Simulation summary

Crystal; Case; Theory; Remark; Result
amorphous In-Ga oxide (In:Ga = 3:1); O atom (bonded to 3 In and 1 Ga at 1.82 to 2.28 Å), defect-free, quenched sample 2; LAK on r2SCAN geometries; "such values missed their lab check; a learned potential made the glass"; quadrupole coupling C_Q of ¹⁷O 2.56 MHz
amorphous Ga2O3; "O atom (bonded to 3 Ga; 2.72 Å from the defect) at an O vacancy holding one H (charge +1; as H on metal; the missing O was bonded to 3 Ga; nearest metals Ga at 1.7 Å, Ga at 1.9 Å, Ga at 2.1 Å, Ga at 3.3 Å and Ga at 3.4 Å)"; r²SCAN; "such values missed their lab check; a learned potential made the glass"; "quadrupole coupling C_Q of ¹⁷O 3.97 MHz; field-gradient asymmetry η 0.23"
non-crystalline In–Ga–Zn oxide with [In]:[Ga]:[Zn] = 1:3:6; "O atom (bonded to 1 In and 3 Zn; 3.64 Å from the defect) at an O vacancy (charge +2; the missing O was bonded to 1 Ga and 3 Zn; nearest metals Zn at 2.1 Å, Ga at 2.3 Å, Zn at 2.5 Å, Zn at 2.6 Å and Zn at 3.1 Å)"; r²SCAN; "such values missed their lab check; a learned potential made the glass; includes a lasting rearrangement of the glass"; "quadrupole coupling C_Q of ¹⁷O -2.52 MHz; field-gradient asymmetry η 0.31"
a-InGaO (In:Ga = 1:1); O atom (bonded to 1 In and 2 Ga at 1.81 to 2.12 Å) (the higher in coupling of 2 such), defect-free, quenched sample 4; LAK on r2SCAN geometries; "such values missed their lab check; a learned potential made the glass"; quadrupole coupling C_Q of ¹⁷O 6.07 MHz
amorphous InGaZnO4 (cooled at 3 K/ps); "O atom (bonded to 1 Ga and 2 Zn; 3.91 Å from the defect) at an O vacancy (charge +2; the missing O was bonded to 1 In, 1 Ga and 1 Zn; nearest metals Zn at 2.3 Å, Zn at 2.8 Å, Ga at 3.0 Å, Ga at 3.0 Å and In at 3.2 Å)"; r²SCAN; "such values missed their lab check; a learned potential made the glass"; "quadrupole coupling C_Q of ¹⁷O 4.05 MHz; field-gradient asymmetry η 0.31"
non-crystalline In–Ga–Zn oxide with [In]:[Ga]:[Zn] = 10:1:1; "O atom (bonded to 4 In; 2.61 Å from the defect) at an O vacancy holding two H (charge 0; as two H on metals; the missing O was bonded to 4 In; nearest metals In at 2.1 Å, In at 2.2 Å, In at 2.3 Å, In at 2.3 Å and In at 3.4 Å)"; LAK on r2SCAN geometries; "such values missed their lab check; a learned potential made the glass; the sign means little, as η is near 1"; quadrupole coupling C_Q of ¹⁷O -2.17 MHz
amorphous Ga-Zn oxide (Ga:Zn = 1:1); O atom (bonded to 1 Ga and 2 Zn at 1.85 to 2.04 Å), defect-free, quenched sample 2; r²SCAN; "such values missed their lab check; a learned potential made the glass"; "quadrupole coupling C_Q of ¹⁷O 4.24 MHz; field-gradient asymmetry η 0.88"
non-crystalline In–Ga–Zn oxide with [In]:[Ga]:[Zn] = 1:2:1; "O atom (bonded to 3 In and 1 Zn; 2.86 Å from the defect) at interstitial H (charge -1; as H on metal; nearest metals Zn at 1.6 Å, In at 1.9 Å, Ga at 2.8 Å, In at 2.9 Å and In at 2.9 Å)"; LAK on r2SCAN geometries; "such values missed their lab check; a learned potential made the glass; usually not the lowest form at this charge"; quadrupole coupling C_Q of ¹⁷O -2.72 MHz
non-crystalline In–Ga–Zn oxide with [In]:[Ga]:[Zn] = 4:1:1; "O atom (bonded to 3 In and 1 Ga; 2.86 Å from the defect) at an O vacancy holding one H (charge -1; as H on metal; the missing O was bonded to 3 In and 1 Ga; nearest metals In at 1.6 Å, In at 1.7 Å, In at 2.5 Å, In at 3.3 Å and In at 3.4 Å)"; LAK on r2SCAN geometries; "such values missed their lab check; a learned potential made the glass; it may ionize in a larger cell; metals trap two of the electrons, and in HSE06 such forms are almost never as stable as charge +1"; quadrupole coupling C_Q of ¹⁷O 2.13 MHz
a-InZnO (In:Zn = 1:2); "O atom (bonded to 2 In and 2 Zn; 3.58 Å from the defect) at an O vacancy holding one H (charge -1; as H on metal; the missing O was bonded to 1 In and 2 Zn; nearest metals Zn at 1.8 Å, Zn at 2.0 Å, In at 2.2 Å, In at 3.2 Å and Zn at 3.3 Å)"; LAK on r2SCAN geometries; "such values missed their lab check; a learned potential made the glass; it may ionize in a larger cell; metals trap two of the electrons, and in HSE06 such forms are almost never as stable as charge +1"; quadrupole coupling C_Q of ¹⁷O 4.61 MHz
non-crystalline In–Ga–Zn oxide with [In]:[Ga]:[Zn] = 3:1:1; "O atom (bonded to 4 Zn; 3.07 Å from the defect) at interstitial H (charge +1; as a hydroxyl; nearest metals Zn at 2.4 Å, Zn at 2.4 Å, In at 2.6 Å, Zn at 2.8 Å and Zn at 2.9 Å)"; LAK on r2SCAN geometries; "such values missed their lab check; a learned potential made the glass"; quadrupole coupling C_Q of ¹⁷O -0.34 MHz
amorphous In-Ga-Zn oxide (In:Ga:Zn = 1:1:4); "O atom (bonded to 1 Ga and 3 Zn; 3.31 Å from the defect) at an O vacancy holding one H (charge -1; as H on metal; the missing O was bonded to 1 In, 1 Ga and 2 Zn; nearest metals Zn at 1.6 Å, In at 1.6 Å, Zn at 2.1 Å, Zn at 2.4 Å and Ga at 2.9 Å)"; r²SCAN; "such values missed their lab check; a learned potential made the glass; it may ionize in a larger cell; metals trap two of the electrons, and in HSE06 such forms are almost never as stable as charge +1; the sign means little, as η is near 1"; "quadrupole coupling C_Q of ¹⁷O 2.24 MHz; field-gradient asymmetry η 0.99"
non-crystalline In–Ga–Zn oxide with [In]:[Ga]:[Zn] = 2:1:1; "O atom (of a hydroxyl; neighbours In at 2.13 Å (which has 5 O), In at 2.27 Å (6 O); H at 0.969 Å; 0.97 Å from the defect) at interstitial H (charge -1; as a hydroxyl; nearest metals In at 2.6 Å, In at 2.7 Å, Zn at 2.8 Å, Ga at 2.8 Å and Zn at 3.2 Å)"; HSE06 on r2SCAN geometries; "such values missed their lab check; a learned potential made the glass; it may ionize in a larger cell; metals trap two of the electrons, and in HSE06 such forms are almost never as stable as charge +1; the sign means little, as η is near 1"; "quadrupole coupling C_Q of ¹⁷O 7.15 MHz; field-gradient asymmetry η 0.82"
non-crystalline In–Ga–Zn oxide with [In]:[Ga]:[Zn] = 4:2:3; "O atom (bonded to 2 In and 2 Zn; to 3 In without the defect; 2.44 Å from the defect) at an O vacancy holding two H (charge 0; as two H on metals; the missing O was bonded to 4 In; nearest metals In at 2.1 Å, In at 2.2 Å, In at 2.6 Å, In at 2.6 Å and In at 3.3 Å)"; HSE06 on r2SCAN geometries; "such values missed their lab check; a learned potential made the glass"; quadrupole coupling C_Q of ¹⁷O 2.08 MHz
non-crystalline In–Ga–Zn oxide with [In]:[Ga]:[Zn] = 2:2:1; "O atom (bonded to 2 In and 1 Ga; 2.64 Å from the defect) at interstitial H (charge +1; as a hydroxyl; nearest metals Ga at 2.3 Å, Zn at 2.6 Å, Ga at 2.9 Å, In at 3.1 Å and Ga at 3.2 Å)"; LAK on r2SCAN geometries; "such values missed their lab check; a learned potential made the glass; includes a lasting rearrangement of the glass"; quadrupole coupling C_Q of ¹⁷O 3.62 MHz
non-crystalline In–Ga–Zn oxide with [In]:[Ga]:[Zn] = 3:1:2; "O atom (bonded to 1 In, 1 Ga and 2 Zn; 2.99 Å from the defect) at interstitial H (charge +1; as a hydroxyl; nearest metals Zn at 2.3 Å, Ga at 2.4 Å, Zn at 2.7 Å, In at 2.8 Å and Ga at 2.9 Å)"; r²SCAN; "such values missed their lab check; a learned potential made the glass"; "quadrupole coupling C_Q of ¹⁷O -2.07 MHz; field-gradient asymmetry η 0.64"